Task: estimate the r2SCAN+U result for Na2CrCl4 (P21/c).
Answer: calculated density 2.52 g/cm^3 and decomposition energy ΔEd (compound minus competing phases) 4 meV per atom

Q: What does r2SCAN meta-GGA give for NiGa5 (I4/mcm, tetragonal)?
A: The calculated density is 7.16 g/cm^3, the cohesive energy is 3.29 eV atom⁻¹ and the density of states at the Fermi energy is 0.21 per eV per atom.

Q: What does r2SCAN meta-GGA give for Ca2AlTaO6 (P21/c)?
A: The calculated density is 5.77 g/cm^3, the decomposition energy ΔEd (compound minus competing phases) is -31 meV per atom and the cohesive energy is 6.64 eV atom⁻¹.

Q: What does r2SCAN+U give for Mn2MoF7 (C2)?
A: The calculated density is 4.07 g/cm^3 and the decomposition energy ΔEd (compound minus competing phases) is 82 meV per atom.

Task: estimate the r2SCAN meta-GGA result for SrZn2 (P4_332, cubic).
Answer: calculated density 4.81 g/cm^3, decomposition energy ΔEd (compound minus competing phases) 12 meV per atom, cohesive energy 1.81 eV atom⁻¹ and density of states at the Fermi energy 0.41 per eV per atom

Task: estimate the r2SCAN meta-GGA result for Li8Tc6O25 (P1, triclinic).
Answer: calculated density 3.37 g/cm^3, decomposition energy ΔEd (compound minus competing phases) 37 meV per atom and cohesive energy 4.89 eV atom⁻¹

Q: What does r2SCAN+U+rVV10 give for Tl3Fe2Cl9 (P6_3/mmc, hexagonal)?
A: The calculated density is 4.93 g/cm^3 and the decomposition energy ΔEd (compound minus competing phases) is -23 meV per atom.

Task: estimate the r2SCAN+rVV10 result for Cs4CrSiP4 (P-1).
Answer: calculated density 3.79 g/cm^3, decomposition energy ΔEd (compound minus competing phases) 30 meV per atom and cohesive energy 3.16 eV atom⁻¹

Q: What does r2SCAN+rVV10 give for manganese telluride (P4_222, tetragonal)?
A: The calculated density is 5.08 g/cm^3, the decomposition energy ΔEd (compound minus competing phases) is 118 meV per atom and the cohesive energy is 3.43 eV atom⁻¹.
Measurements on MnTe (P63/mmc) find a cohesive energy of 585 kJ/mol, or 3.03 eV per atom (heats of formation). Measurements on MnTe (hexagonal, P63/mmc) find a density of 6.2 g/cm³.

Task: estimate the r2SCAN+rVV10 result for Al2(CN2)3 (C2/m, monoclinic).
Answer: calculated density 2.51 g/cm^3, decomposition energy ΔEd (compound minus competing phases) 84 meV per atom and cohesive energy 5.94 eV atom⁻¹

Q: What does r2SCAN meta-GGA give for Ra3BaCo4O12 (Pmm2, orthorhombic)?
A: The calculated density is 7.58 g/cm^3, the decomposition energy ΔEd (compound minus competing phases) is -7 meV per atom, the cohesive energy is 4.98 eV atom⁻¹ and the density of states at the Fermi energy is 0.37 per eV per atom.

Q: What does r2SCAN meta-GGA give for BaHgIn3 (I4mm)?
A: The calculated density is 7.69 g/cm^3, the decomposition energy ΔEd (compound minus competing phases) is -8 meV per atom, the cohesive energy is 2.45 eV atom⁻¹ and the density of states at the Fermi energy is 0.38 per eV per atom.

Task: estimate the DFT (PBE) result for zinc selenide.
Answer: calculated density 5.09 g/cm^3, decomposition energy ΔEd (compound minus competing phases) -468 meV per atom and cohesive energy 2.58 eV atom⁻¹
Experiment gives ZnSe (F-43m) a density of 5.265 g/cm³ and a cohesive energy of 2.7 eV per atom (zincblende).

Task: estimate the r2SCAN meta-GGA result for Li2RhF7 (C2/c).
Answer: calculated density 3.17 g/cm^3 and cohesive energy 3.69 eV atom⁻¹

Q: What does r2SCAN+rVV10 give for CsBaCl3 (Cmcm, orthorhombic)?
A: The calculated density is 3.42 g/cm^3, the decomposition energy ΔEd (compound minus competing phases) is 68 meV per atom and the cohesive energy is 4.07 eV atom⁻¹.

Task: estimate the r2SCAN meta-GGA result for CaFe2O4 (Pnma).
Answer: calculated density 4.84 g/cm^3, decomposition energy ΔEd (compound minus competing phases) 19 meV per atom and cohesive energy 5.39 eV atom⁻¹
Experimentally, it has a density of 4.81 g/cm³.